First-principles data

Within r2SCAN+rVV10, CuNpCl5 in C2/c, monoclinic is found to have an electron effective mass of 7.80 m_e. CrGeSbO6 in P4_2nm, tetragonal was studied in r2SCAN+U, where its electron effective mass equals 0.38 m_e. Within r2SCAN+rVV10 shifted to the HSE06 gap, Ca2CdAs2 in Cmc2_1, orthorhombic is found to have a refractive index at long wavelengths of 3.04, an electronic permittivity of 9.22, a refractive index at 589 nm of 3.69, a birefringence at long wavelengths of 0.119, a birefringence at 589 nm of 0.343 and an onset of direct absorption at 1 per μm of 1.77 eV. Within r2SCAN meta-GGA, SrMgZn17 in R3m, rhombohedral is found to have a mean Bader basin volume (Sr) of 17.6 Å³, a mean Bader basin volume (Mg) of 7.6 Å³ and a mean Bader basin volume (Zn) of 16.2 Å³. Within HSE06 hybrid DFT, CrRhTaO6 in P4_2nm, tetragonal is found to have a calculated band gap of 0.75 eV. ZrVSb in I4/mmm, tetragonal was studied in r2SCAN meta-GGA, where its states at Fermi level with spin-orbit coupling equals 0.59 per eV per atom. Within r2SCAN meta-GGA, LaAg2O4 in I41/a is found to have a mean Bader basin volume (La) of 17.7 Å³, a mean Bader basin volume (Ag) of 14.7 Å³ and a mean Bader basin volume (O) of 12.4 Å³. Within r2SCAN meta-GGA, Ta2RuB2 in P4/mnc is found to have a mean Bader charge (Ta) of 1.48 e, a mean Bader charge (Ru) of -0.72 e and a mean Bader charge (B) of -1.12 e. Within r2SCAN+rVV10, C4H7N3O5S in Cc, monoclinic is found to have an electrons per atom (filled shells, C 2p) of 2.4, a band centre from the valence band top (filled shells, C 2p) of -5.63 eV, an electrons per atom (filled shells, H 1s) of 0.5, a band centre from the valence band top (filled shells, H 1s) of -7.17 eV, an electrons per atom (filled shells, O 2p) of 4.8 and a band centre from the valence band top (filled shells, O 2p) of -3.05 eV. Within r2SCAN+rVV10, C12H28B10Si2 in C2/m, monoclinic is found to have a volume of 9.9 Å³/atom. Within r2SCAN meta-GGA, Ca3Ni2Ga3 in Cmcm, orthorhombic is found to have a width of hyperbolic range of 0.00 eV and a mean interband ε2 from 800 to 2500 nm of 42. Within HSE06 hybrid DFT, NaAgCu2F8 in I-4, tetragonal is found to have a calculated least direct gap of 1.16 eV and a calculated band gap with spin-orbit coupling of 1.16 eV. Within HSE06 hybrid DFT, Lu(SeO3)F in P21/m is found to have a calculated least direct gap of 5.53 eV and a calculated band gap with spin-orbit coupling of 5.40 eV. Within r2SCAN meta-GGA, U2Ir3Si5 in Ibam, orthorhombic is found to have a states at the Fermi level per eV per atom of its element (U 6d) of 0.34, a states at the Fermi level per eV per atom of its element (U 5f) of 1.45, a states at the Fermi level per eV per atom of its element (Ir 5d) of 0.22 and a states at the Fermi level per eV per atom of its element (Si 3p) of 0.13. CaNiSn2 in Cmcm, orthorhombic was studied in r2SCAN meta-GGA, where its quadrupole coupling size (Ni) equals 8.54 MHz, its highest NQR line (Ni) equals 4.28 MHz, its field gradient Vzz (Sn) equals 13.0 ×10²¹ V/m² and its field gradient's asymmetry (Sn) equals 0.41. Within r2SCAN+rVV10, ordered VSe1.5S0.5 in Pm, monoclinic is found to have a nearest neighbours (V–S) of 2.31 Å and a nearest neighbours (V–Se) of 2.45 Å. Within r2SCAN meta-GGA, LaNi2 in C2/m is found to have a mean interband ε2 from 800 to 2500 nm of 38. Zr3NiRhIrAl3 in P-6, hexagonal was studied in r2SCAN meta-GGA, where its volume equals 16.8 Å³/atom. TlAgPbF6 in P42nm was studied in HSE06 hybrid DFT, where its calculated least direct gap equals 3.49 eV, its calculated band gap with spin-orbit coupling equals 3.33 eV and its calculated least direct gap with spin-orbit coupling equals 3.33 eV. Sr4MgFe3O12 in Im-3m, cubic was studied in r2SCAN+U, where its states at the Fermi level per eV per atom of its element (Sr 4d) equals 0.018, its states at the Fermi level per eV per atom of its element (Fe 3d) equals 0.10 and its states at the Fermi level per eV per atom of its element (O 2p) equals 0.41. Within r2SCAN meta-GGA, La2Rh3ZnAs4 in P-4m2, tetragonal is found to have a reflectance (450 nm) of 41 %, a reflectance (550 nm) of 43 %, a reflectance (633 nm) of 41 % and a reflectance (650 nm) of 42 %. Ti4RuZn3 in P4/mmm, tetragonal was studied in r2SCAN meta-GGA, where its permittivity at 633 nm (ε1) equals 0.96 and its permittivity at 633 nm (ε2) equals 24. ScZrRuRh in F-43m was studied in r2SCAN meta-GGA, where its electrons per atom (filled shells, Sc 3d) equals 1.8, its band centre from the Fermi level (filled shells, Sc 3d) equals -2.68 eV, its electrons per atom (filled shells, Zr 4d) equals 2.9, its band centre from the Fermi level (filled shells, Zr 4d) equals -2.97 eV, its electrons per atom (filled shells, Ru 4d) equals 7.5 and its band centre from the Fermi level (filled shells, Ru 4d) equals -2.51 eV. Within r2SCAN meta-GGA, La2Ni3Ga in Fmmm, orthorhombic is found to have a mean Bader charge (La) of 1.41 e, a mean Bader charge (Ni) of -0.78 e and a mean Bader charge (Ga) of -0.48 e.